Crystal  Case  Theory  Result
product-side complex of the vapor-phase ligand exchange VCl$_4$ + Al(N(CH$_3$)$_2$)3 → V(N(CH$_3$)$_2$)Cl$_3$ + Al(N(CH$_3$)$_2$)2Cl  spin multiplicity 2  ωB97X-D3(BJ)  V-Cl bond length (bond that breaks during the reaction) 4.04 Å; V-Cl Mayer bond order (bond broken by the reaction) 0.00; Al-N bond length (bond that breaks during the reaction) 3.51 Å; Al-N Mayer bond order (bond broken by the reaction) 0.00; r_V–N (bond formed during the reaction) 1.78 Å; bond order (Mayer) of the V–N bond formed on going from reactants to products 1.33
reactant complex (RC) for VCl$_4$ + (CH$_3$)$_3$CNH$_2$ → V((CH$_3$)$_3$CNH)Cl$_3$ + HCl (protolysis, gas phase)  spin multiplicity 2  ωB97X-D3(BJ)  V-Cl bond length (bond that breaks during the reaction) 2.17 Å; V-Cl Mayer bond order (bond broken by the reaction) 1.10; H-N bond length (bond that breaks during the reaction) 1.02 Å; H-N Mayer bond order (bond broken by the reaction) 0.95; r_V–N (bond formed during the reaction) 2.24 Å; bond order (Mayer) of the V–N bond formed on going from reactants to products 0.45